Within GGA-PBEsol, rocksalt SrTe is found to have an electron effective mass of 0.33 m0.
ReMoO6 (space group P4mm) was studied in PET-OMat-S (machine-learned potential), where its V/N equals 13.8 Å³ per atom.
Within PET-MAD-S 1.6 (machine-learned potential), TiLi₈O₆ (space group P6₃cm) is found to have a V/N of 9.4 Å³ per atom.
Within PET-MAD-S 1.6 (machine-learned potential), MgPbF₄ (space group Pmn2₁) is found to have a min. optical phonon freq. at Γ (imag. as negative) of -173.0 cm^-1.
Within GGA-PBE, ordered Mg₀.₄Cd₀.₂Zn₀.₄O (space group R3m) ([112̄0] axis strained uniaxially by -1%) is found to have a mean ε_trans of 0.333 %.
Within GFN1-xTB (tight binding), Pb₂SiSe₄ (space group P2₁/c) (uniaxial strain ∥ [001]: +3%, transverse dimensions constant) is found to have a strain energy of 4.586 meV atom⁻¹ and an axial stress under uniaxial loading (tensile positive) of 1.804 GPa.
Within PBE0@PBE, Ge5SiN8 (space group I-4) is found to have a calculated E_gap of 4.28 eV.
Sc4Ga3BN8 (space group Pm) was studied in PET-OMAD-S (machine-learned potential), where its formation enthalpy equals -1.10 eV atom⁻¹.
In₂Ru₃Mn₃C₂ (space group P4mm) (strained +2.4% in shear between [001] and [110]) was studied in MACE-MPA-0 (machine-learned potential), where its strain energy equals 1.775 meV atom⁻¹ and its σ_shear equals 1.782 GPa.
Ni3Mn (space group Pm-3m) (on the lattice of Be3Mn) was studied in DFT-LDA, where its total magnetic moment per atom equals 0.79 μB/atom. In the lab, unstrained Ni3Mn (Cu3Au type (L1_2), Pm-3m) shows a saturation moment per atom of 1.02 μB.
ordered ZnS₀.₈₇₅Se₀.₁₂₅ (space group P3m1) (P = 20 GPa) was studied in DFT-LDA, where its V/N equals 16.2 Å³ per atom.
Within PET-OMat-S (machine-learned potential), Cu₂Pb (space group I4/mmm) (remark: without LO-TO splitting) is found to have an ω_max(Γ) of 176 cm^-1.
PbGe₃SSe₃ (space group R3m) was studied in SevenNet-0 (machine-learned potential) (remark: doubtful: it relaxed to a cell whose proportions differ from the given one's by over 8%), where its V/N equals 25.9 Å³ per atom.
Within PET-OMat-S (machine-learned potential), PdPt₃GeSi₃ (space group Pm) is found to have an isotropic shear modulus μ (Hill approximation) of 56.79 GPa, a VRH-averaged elastic modulus E of 151.9 GPa, a Poisson's ratio (Voigt–Reuss–Hill average) of 0.338, a longitudinal sound velocity vl (polycrystalline) of 4.538 km/s, a transverse sound velocity vt of the polycrystalline aggregate of 2.246 km/s and a Debye temperature from elastic constants of 300.1 K.
Within RPBE, Fe3Co2Pd (space group P4/mmm) (remark: doubtful: it includes the strain energy of another functional's geometry) is found to have a formation enthalpy of -0.06 eV atom⁻¹.
Within DFT-LDA, Ni₃Fe (space group Pmmm) is found to have a DOS within ~0.2 eV of EF of 1.094 states/eV per atom, a mean Fermi velocity ⟨vF⟩ of 2.593 10⁵ m/s, a DOS spin polarization near EF of -52.77 % and a largest atomic spin magnetic moment of 2.468 μB. In the lab, Ni3Fe (Cu3Au type, Pm-3m) shows an ordered moment of 2.99 μB (for Fe, ordered state).